When Ti$_{2}$Ir (space group I4/mmm, #139) is calculated with rev-vdW-DF2, the density of states within about 0.2 eV of the Fermi level is 0.430 states/eV per atom, the mean Fermi velocity is 4.478 10⁵ m/s, the shear modulus (Hill average) is 100.3 GPa, the Young's modulus (Hill average) is 255.8 GPa, the elastic constant C11 is 312.6 GPa and the elastic constant C12 is 130.4 GPa. We ran HSE06+D3(BJ) on Zr₂SiPTe₂ (space group P4̄m2) and found that its bulk modulus is 72 GPa. When BiS$_{2}$ (space group C2/m, #12) is calculated with r²SCAN+D3(BJ) (remark: without LO-TO splitting), the top optical phonon is 498 cm⁻¹. When antiperovskite Na$_{3}$SeH is calculated with WC, the volume is 18.4 Å³ per atom. When Ca$_{10}$CuAg (space group I4/mmm, #139) (under biaxial strain of +2.4% in the (110) plane) is calculated with PET-OMat-S (machine-learned potential), the volume is 37.2 Å³ per atom. We ran RPA@r²SCAN on KGeAs (space group P3m1, #156) and found that its energy of formation is -0.35 eV per atom. We ran PET-OMat-S (machine-learned potential) on Tl$_{2}$S (space group P$\bar{3}$m1, #164) (remark: without LO-TO splitting) and found that its top optical phonon is 184 cm⁻¹. When SnTiS2Se2 (space group P3m1) (at 4 GPa) is calculated with TPSSh, the theoretical smallest direct gap is 0.636 eV. We ran optB86b-vdW on Cd$_{4}$SSe$_{2}$Te (space group Pmm2, #25) and found that its hole mass (harmonic mean over directions) is 0.137 m_e. When Ba2HfZrN4 (space group I-4) is calculated with HSE06 (remark: doubtful: it includes the strain energy of another functional's geometry), the energy of mixing from BaZrN2 and BaHfN2 in the I-42d structure is 0.528 meV/atom. We ran r²SCAN+D3(BJ) on Mg2SeCl2 (space group P-3m1) and found that its volume is 21.3 Å³ per atom. We ran HSE06 on ordered Bi$_{2}$Se$_{0.5}$Te$_{2.5}$ (space group R$\bar{3}$m, #166) (uniaxially strained by +1.6% along [1$\bar{1}$00]) and found that its theoretical smallest direct gap is 0.628 eV. When Cd$_{3}$Mg$_{2}$SeTe$_{4}$ (space group R3m, #160) is calculated with HSE06, the theoretical band gap is 1.62 eV. We ran GW (G₀W₀@PBEsol) on AlNbO$_{4}$ (space group P2/c, #13) (under biaxial strain of +1% in the (100) plane) and found that its theoretical band gap is 4.86 eV. When Mg$_{2}$TaN$_{3}$ (space group Cmc2$_{1}$, #36) is calculated with optB88-vdW (remark: doubtful: it includes the strain energy of another functional's geometry), the energy relative to the C2/c structure is 33.37 meV/atom. We ran PBEsol on HgCdC4N4S4 (space group I-4) (+1.5% uniaxial strain along [100]) and found that its volume is 21.4 Å³ per atom. When Zr$_{4}$O (space group Pm$\bar{3}$m, #221) is calculated with r2SCAN, the density of states within about 0.2 eV of the Fermi level is 0.689 states/eV per atom, the Drude plasma energy (mean over directions) is 4.742 eV and the resistivity times mean free path, ρλ (mean over directions) is 11.14 10⁻¹⁶ Ω m². When WRuRhPt (space group Pmmm, #47) is calculated with PBEsol, the density is 17.01 g/cm³, the mean distance to the nearest neighbour is 2.687 Å, the lattice constant a is 3.766 Å, the lattice constant b is 3.834 Å, the lattice constant c is 3.940 Å and the mean distance from the W site to its 12 nearest neighbours is 2.721 Å. We ran LDA on KScIn2I5Cl (space group P1) and found that its hole mass (harmonic mean over directions) is 2.343 m_e. We ran PBEsol on CaMg$_{5}$Se$_{6}$ (space group C2/m, #12) (at 2 gigapascals) and found that its lowest optical phonon at the zone centre (negative if imaginary) is 100.1 cm⁻¹, its mean electronic relative permittivity is 6.598 and its long-wavelength refractive index (mean over directions) is 2.569. When RhPt$_{3}$ (space group Pm$\bar{3}$m, #221) is calculated with WC (remark: doubtful), the mean Fermi velocity is 3.129 10⁵ m/s. We ran PBEsol on VIn$_{2}$F$_{4}$ (space group I4/mmm, #139) and found that its net moment is 0.26 μB per atom. We ran PBEsol on Y2CuAgSn (space group Amm2) and found that its elastic Debye temperature is 252.9 K. When HfRu$_{4}$Zn$_{2}$Ge (space group P4/mmm, #123) is calculated with PET-OMat-S (machine-learned potential), the bulk modulus is 192 GPa. We ran r2SCAN on ZrGeSb (space group P4/nmm, #129) and found that its density of states within about 0.2 eV of the Fermi level is 0.319 states/eV per atom. We ran PBEsol on MgPt$_{2}$In (space group Pmm2, #25) and found that its lowest optical phonon at the zone centre (negative if imaginary) is 38.11 cm⁻¹. We ran LDA on Ga3AlSb4 (space group Amm2) and found that its highest zone-centre vibration of the computed cell is 328.9 cm⁻¹. We ran v2-sregTM on ScTiAu$_{2}$ (space group P4/mmm, #123) and found that its net moment is 0.33 μB per atom. When Sc$_{2}$S$_{2}$Se (space group Immm, #71) is calculated with PET-OMat-S+D3(BJ) (machine-learned potential) (remark: without LO-TO splitting), the top optical phonon is 329 cm⁻¹. When KMgPCl$_{6}$ (space group P312, #149) is calculated with PBEsol0, the theoretical band gap is 4.77 eV. When Hf2CuGe (space group P4/mmm) is calculated with HSEsol, the lowest optical phonon at the zone centre (negative if imaginary) is 91.43 cm⁻¹. When BaS$_{3}$ (space group P$\bar{4}$2$_{1}$m, #113) (under biaxial strain of +1% in the (001) plane) is calculated with PBEsol, the energy relative to the unstrained cell is 1.157 meV/atom and the mean in-plane stress, positive in tension is 0.822 GPa.